Simulation summary

## 4H-SiC, Cu dopant on a Si site, 4H polytype, charge -2, spin 1/2, on the hexagonal site of Si, about Cs symmetry, nucleus: Si with 4 C at 1.85 to 1.91 Å, 3.05 Å from the atom with the most spin, mean of 2 alike
r²SCAN on HSE06 geometries results
remark: rough, as it's sensitive to the k-mesh; the isotropic part lacks core polarization
Fermi-contact hyperfine coupling a for silicon-29: 11.6 MHz
axial component b of the ²⁹Si hyperfine tensor (A∥ = a + 2b): -1.19 MHz

## TiN [Fm-3m], free-standing 0.75 nm thick (110) film, 5 atomic layers
RPBE on rescaled r²SCAN geometries results
remark: not checked against measurements
energy per atom relative to the bulk crystal at 0 K: 0.389 eV atom⁻¹
excess energy per unit nominal surface area at 0 K: 2.41 J/m²

## gaseous RuH(CO)2⁻, singlet, anion of: dicarbonylhydridoruthenium
ωB97X-D3(BJ) results
r(Ru-H): 1.769 Å
minimum center–ligand bond length r(Ru–C): 1.765 Å
longest Ru(center)–C(ligand) distance: 1.838 Å
C–Ru–C interatomic angle: 87 degrees
minimum bond angle θ(C–Ru–H): 102 degrees
largest ∠C–Ru–H: 172 degrees

## orthorhombic V2Al5Ge5 [Cmcm, no. 63], DFT-r2SCAN optimised structure, a0 < c0 < b0
DFT (r2SCAN) results
ρλ along the a axis at constant λ: 41.1 ×10⁻¹⁶ Ω m²
ρλ along the b axis at constant λ: 28.6 ×10⁻¹⁶ Ω m²
ρλ along the c axis at constant λ: 23.8 ×10⁻¹⁶ Ω m²
resistivity × mean free path (constant MFP, based on direction-averaged conductivity): 29.6 ×10⁻¹⁶ Ω m²

## pristine RuAl (110) facet, C atom (bonded to 3 H and N; C-N 1.44 Å; one of 2 alike) of intact adsorbed Ti(NMe2)4, surface coverage 1.00 nm⁻²
r²SCAN on r²SCAN+rVV10 geometries results
Bader charge on C in the ground state: 0.37 e
final-state Bader charge of C, including the core-hole charge: -0.74 e
number of electrons gained by the adsorbate on core-hole formation from Bader analysis, which overestimates the charge transfer: 0.60

## amorphous form of InGaZnO4, O atom (of those within 4 Å) whose 1s level changes most at an O vacancy (charge +2)
r²SCAN with half a core hole results
remark: such values missed their lab check; a learned potential made the glass; some sites include a lasting rearrangement of the glass
ΔE_onset at the O K absorption edge (same atom, with defect minus without), mean over the 3 sites with 2 Ga + 2 Zn coordination: -0.41 eV
ΔE_onset at the O K absorption edge (same atom, with defect minus without), mean over the 4 sites with 2 In + 1 Ga coordination: -0.51 eV
shift of the onset of the O K-edge absorption (relative to the same atom without the defect, mean over the 9 sites where it's bonded to 2 In, 1 Ga and 1 Zn): -0.05 eV
ΔE_onset at the O K absorption edge (same atom, with defect minus without), mean over the 6 sites with 3 In + 1 Ga coordination: -0.01 eV
ΔE_onset at the O K absorption edge (same atom, with defect minus without), mean over the 4 sites with 3 In + 1 Zn coordination: -0.36 eV
ΔE_onset at the O K absorption edge (same atom, with defect minus without), mean over the 6 sites with 1 In + 2 Ga coordination: 0.10 eV

## gas-phase dissociative ionization e⁻ + RuCp(allyl) → RuCp + allyl⁺ + 2 e⁻
r²SCAN-D4//ωB97X-D3(BJ) results
remark: not checked against measurements
thermochemical reaction threshold ΔE(0 K): 12.17 eV

## the transition state of the gas-phase ligand exchange Sn(CH3)4 + AlH3 → SnH(CH3)3 + AlH2(CH3), singlet path
ωB97X-D3(BJ) results
unsigned imaginary frequency νi: 188 1/cm
length of the additional Sn-Al bond between the two reactants: 2.87 Å
Mayer bond order for the additional inter-reactant Sn-Al bond: 0.26
net Hirshfeld charge on the first reactant moiety: 0.19 e

## amorphous In-Ga-Zn oxide (In:Ga:Zn = 1:2:1), O atom (bonded to 2 Ga and 1 Zn; 2.87 Å from the defect) at an O vacancy (charge +2; the missing O was bonded to 2 In and 1 Ga; nearest metals Ga at 2.0 Å, In at 2.0 Å, In at 2.9 Å, In at 3.4 Å and Ga at 3.5 Å)
HSE06 on r²SCAN geometries results
remark: such values missed their lab check; a learned potential made the glass; includes a lasting rearrangement of the glass
¹⁷O quadrupole coupling constant (C_Q): 5.15 MHz

## dried a-SiO2 surface (strained, exposed Si, 1.4 free OH nm⁻²), band of the O-H stretch of OH bonded to Si (2 modes per cell), cell covering 1.5 square nanometres
rev-vdW-DF2 results
remark: one small patch, and a learned potential made the glass
average interatomic distance in the bonds that stretch: 0.970 Å

## amorphous Si3N4 film surface with NH2 and NH site densities of 4.3 and 4.3 nm⁻², respectively, H2O adsorbed on a full inhibitor layer of benzotriazole (bound by benzotriazole + NH2* → C6H4N3* + NH3; 3.4 per nm²), cell footprint 1.16 nm²
HSE06-D3(BJ)//r²SCAN+rVV10 results
remark: r2SCAN+rVV10 missed its lab check on layers' densities and losses; one patch of a glass that a learned potential made; the slab has a lower form
E_ads of the molecule (negative = bound): -0.56 eV

## hydrogenated amorphous silicon carbonitride (a-SiCN:H, 39 at.% H, Si36N22C28H54 cell), reaction Si-C + NH3 → Si-NH2 + H-C of one molecule with one Si-C bond, transition-state geometry for breaking one typical 1.9 Å bond joining the target Si (neighbors: 1 N, 3 C) to the leaving C (neighbors: 1 H, 3 Si, angles to this bond 104°, 110° and 121°)
r²SCAN+rVV10 results
remark: the glass is a bond-switching model
magnitude of the imaginary frequency with all other glass atoms fixed: 698 1/cm
r(Si_attacked–C_leaving): 2.35 Å
distance from the molecule-derived N to the attacked Si site: 1.83 Å
distance of the transferred hydrogen atom from the molecule's nitrogen atom: 1.55 Å
interatomic distance between the departing C and the migrating H: 1.23 Å

## the reaction 2 Rh(s) + SiH4(g) → Rh2Si(s) + 2 H2(g)
rev-vdW-DF2 results
remark: not checked against measurements
ΔE_elec of reaction: -2.31 eV
reaction free energy at 200 °C with each gas at 1 bar: -2.84 eV
reaction free energy at 300 °C with each gas at 1 bar: -2.94 eV
reaction free energy at 400 °C with each gas at 1 bar: -3.04 eV

## amorphous In-Ga-Zn-O (In:Ga:Zn = 2:2:1), O atom (bonded to 2 Ga and 1 Zn; 2.23 Å from the defect) at interstitial H (charge -1; as H on metal; nearest metals Zn at 1.8 Å, In at 1.8 Å, Ga at 2.5 Å, Ga at 3.1 Å and In at 3.2 Å)
DFT (r2SCAN) results
remark: such values missed their lab check; a learned potential made the glass; usually not the lowest form at this charge
¹⁷O quadrupole coupling constant (C_Q): 5.61 MHz
ηQ: 0.80

## a-InGaZnO (In:Ga:Zn = 2:1:2) with one O atom replaced by N, parent site O, CN = 4: Zn 2.01 Å, In 2.08 Å, In 2.19 Å, In 2.24 Å, Fermi level: CBM, references: ½N2, ½O2
DFT (r2SCAN) results
remark: a learned potential made the glass; not checked against measurements, and a related check on crystals missed; one site in one model
defect formation energy, q = +1: 5.13 eV
defect formation energy, q = -1: 3.98 eV

## the gas-phase ion-pair formation e⁻ + CH2BrI → CHBrI⁺ + H⁻ + e⁻
CCSD(T)//ωB97X-D3(BJ) results
remark: not checked against measurements
thermochemical reaction threshold ΔE(0 K): 11.28 eV

## atomic B adsorbed on Ru/Si-terminated CsCl-type RuSi(110)
r²SCAN+rVV10//rev-vdW-DF2 results
remark: the same calculation in rev-vdW-DF2 missed its lab check
formation energy with BH3(g) and H2(g) as reference states: -0.23 eV

## ZrO2:Yb (Pca2₁, 6.25% cation-site substitution, 1.56% of O sites vacant for charge balance), zero external stress, single Zr30Yb2O63 SQS cell, concerted ferroelectric switching via tetragonal geometry
DFT (r2SCAN) results
remark: the same calculation in r2SCAN+rVV10 missed its lab check; real films switch at far lower fields
forward intrinsic coercive field (maximum-slope estimate from the switching path): 7.6 MV/cm
intrinsic coercive field from max. dE/dP along the path, backward switching: 6.3 MV/cm

## Cu2O(100) with a bridging OH density of 5.6 nm⁻², as a model of the native oxide on Cu, reaction Ru(cymene)(chd) → Ru(cymene)* + chd (with one of the surface's OH pulled off it and onto the Ru in the product's settled form; Ru(cymene)(chd) = (1,3-cyclohexadiene)(p-cymene)ruthenium), cell footprint 1.43 nm²
r²SCAN+rVV10 results
remark: not checked against measurements
reaction energy with the products still adsorbed, referenced to the separated reactants: 0.06 eV
E(separated products) − E(separated reactants): 0.85 eV
overall reaction energy, separated reactants to separated products (annealed surface): 0.64 eV
E_des of the gaseous product: 0.79 eV

## amorphous In-Ga oxide (In:Ga = 1:1), O atom (bonded to 4 In; 3.39 Å from the defect) at an O vacancy (charge +2; the missing O was bonded to 2 In and 1 Ga; nearest metals In at 2.1 Å, Ga at 2.5 Å, In at 2.6 Å, In at 3.2 Å and In at 3.3 Å)
DFT (r2SCAN) results
remark: such values missed their lab check; a learned potential made the glass; includes a lasting rearrangement of the glass
¹⁷O quadrupole coupling constant (C_Q): 2.28 MHz
ηQ: 0.37

## hydroxylated wurtzite ZnO(0001), with 5.6 bridging OH per nm², reaction O-H* + SiH2Cl2 → O-SiH2Cl* + HCl (first ligand exchange), 1.08 nm² cell
RPBE//r²SCAN+rVV10 results
remark: r2SCAN+rVV10 missed its lab check on barriers; a more strongly bound state lies off this path; the polar slab has an unscreened field; the products lie above the transition state; the saddle covers only part of the step
activation barrier from the adsorbed state: 0.26 eV

## SiI4 adsorbed on Si(100)-(2×1), with one Cl on each dimer atom, coverage 0.85 per nm², intact
r²SCAN+rVV10 results
Bader charge on the adsorbate (net, positive for electron loss): 0.04 e
ΔE_vac on adsorption: 0.03 eV

## polar orthorhombic HfO2 containing Si on 12.5% of the cation sites in a planar arrangement, adjacent cation planes normal to the a axis being filled in turn, zero stress, Hf28Si4O64 supercell, single domain, axis 1 ∥ long axis, axis 3 ∥ P (fluorite reference)
hybrid DFT (HSE06) results
remark: not checked against measurements
e33: -1.13 C m⁻²
e31: -1.81 C m⁻²
e32: -1.17 C m⁻²
e15: -0.30 C m⁻²
e24: 0.66 C m⁻²

## bare molybdenum(110), inhibitor layer of pyridine (bound by pyridine → C5H4N* + ½ H2), cell footprint 1.54 nm²
optB88-vdW//r²SCAN+rVV10 results
remark: r2SCAN+rVV10 missed its lab check on layers' densities and losses
reaction energy per additional molecule on increasing the coverage from 0 to 0.7 nm⁻²: -2.10 eV
reaction energy per additional molecule on increasing the coverage from 0.7 to 1.3 nm⁻²: -1.80 eV
reaction energy per additional molecule on increasing the coverage from 1.3 to 2 nm⁻²: -1.74 eV
reaction energy per additional molecule on increasing the coverage from 2 to 2.6 nm⁻²: -1.85 eV
reaction energy per additional molecule on increasing the coverage from 2.6 to 3.3 nm⁻²: -2.01 eV
reaction energy per additional molecule on increasing the coverage from 3.3 to 3.9 nm⁻²: -1.78 eV

## amorphous Al2O3 network, reaction Al-O + HCl → Al-Cl + H-O of one molecule with one Al-O bond, for cleavage of one 1.88 Å bond selected for a low transition-state energy, where the attacked Al has 5 O neighbors and the departing O has 3 Al neighbors, with angles of 94° and 131° to the bond at that O
r²SCAN+rVV10 results
remark: this method missed its lab check on reaction energies; a learned potential made the glass; other bonds change too; the search is unsure in glasses with a metal; the molecule falls apart with no barrier; the attacked bond doesn't fully break
ΔG_rxn (25 °C, each gas at 1 bar): 0.16 eV
ΔG_rxn (400 °C, each gas at 1 bar): 0.75 eV
ΔG_rxn (900 °C, each gas at 1 bar): 1.50 eV

## cubic W [Im-3m, no. 229], free-standing (100) nanofilm (thickness 0.63 nm), 4 ML, T = 300 K, I ∥ [011]
DFT (r2SCAN) results
remark: not checked against measurements; magnetic here, unlike the bulk, perhaps spuriously; functionals differ widely on its moments
G_ball/W (ΔEF = -0.2 eV): 7.80 G₀/nm
G_ball/W (ΔEF = -0.1 eV): 7.52 G₀/nm
G_ball/W (ΔEF = +0.1 eV): 7.53 G₀/nm
G_ball/W (ΔEF = +0.2 eV): 8.20 G₀/nm

## bare WC(0001), ending in W, reaction MoOCl4 → MoOCl3* + Cl*, surface cell area 0.88 nm², p = 10 Pa
transition-state theory on r²SCAN+rVV10 results
remark: this method missed its lab check on sticking probabilities; an upper limit; no saddle was found
log10 of the net rate per site in s⁻¹ at 150 °C, for this reaction in the absence of competing ones: 4.2
log10 of the net rate per site in s⁻¹ at 250 °C, for this reaction in the absence of competing ones: 4.2
log10 of the net rate per site in s⁻¹ at 350 °C, for this reaction in the absence of competing ones: 4.1
log10 of the net rate per site in s⁻¹ at 450 °C, for this reaction in the absence of competing ones: 4.1

## isolated system of one neutral rubidium atom and one neutral technetium atom, lowest-energy state found, separate α and β spatial orbitals
scalar-relativistic PBE0 results
remark: unlike r2SCAN's
N↑ − N↓ at 0.3 Å separation: 2
N↑ − N↓ at 1.6 Å separation: 2
N↑ − N↓ at 1.8 Å separation: 2

## gas-phase ion-pair formation e⁻ + ZnEt(OEt) → Zn(OEt)⁻ + C2H5⁺ + e⁻
PBE0-D3(BJ)//ωB97X-D3(BJ) results
remark: not checked against measurements
thermochemical reaction threshold ΔE(0 K): 9.37 eV

## gaseous [(LiBr)2]⁻, doublet, rearranged, anion of: lithium bromide dimer
ωB97X-D3(BJ) results
ZPVE: 0.088 eV

## WOS⁻ formation by electron attachment to gas-phase WOS2 with loss of a neutral sulfur atom
ωB97M-V//ωB97X-D3(BJ) results
remark: not checked against measurements
thermochemical reaction threshold ΔE(0 K): 2.17 eV

## aqueous cleavage of the Ge-Ge bond of GeH2(GeH3)-GeH3 (a cluster model of germanium) by F⁻ with NH4⁺, explicit solvation by 3 extra waters, 1 molar etchant in preassociated form, direct channel, not via an adduct
LC-ωPBE-D3(BJ)/SMD//B3LYP-D4 results
remark: this method missed its lab check; no saddle was found, so a constrained structure stands in for it
Gibbs free energy of the first transition state (Ge-F bond formation and Ge-Ge bond cleavage) relative to the separated reactants at 25 °C: 157.1 kJ mol⁻¹
G_rel(TS2) at 25 °C (Ge–O bond making, isolated reactants = 0): 162.6 kJ mol⁻¹